Calculated properties

Q: What does r2SCAN give for the V_O–He complex in iridium(IV) oxide (No. 136) (He coordinated by 5 O and 2 Ir) (remark: not checked against measurements)?
A: The binding energy of interstitial helium to the vacancy excluding ZPE (positive for attraction) is 0.17 eV and the binding energy E_b between the vacancy and the He interstitial (zero-point vibrations included, positive if binding is favourable) is 0.18 eV.

Task: estimate the r2SCAN result for the V_W–He complex in tungsten mononitride (No. 221) (helium with 4 N in its first coordination shell) (remark: not checked against measurements).
Answer: binding energy of interstitial helium to the vacancy excluding ZPE (positive for attraction) 0.26 eV and binding energy E_b between the vacancy and the He interstitial (zero-point vibrations included, positive if binding is favourable) 0.29 eV

Q: What does RPBE on rescaled r2SCAN geometries give for the V_Si–He complex in vanadium disilicide (No. 180) (He coordinated by 7 Si and 5 V) (remark: not checked against measurements)?
A: The binding energy of interstitial helium to the vacancy excluding ZPE (positive for attraction) is 3.11 eV and the vacancy trap binding energy for the helium interstitial (attraction positive, r2SCAN ZPVE included) is 3.15 eV.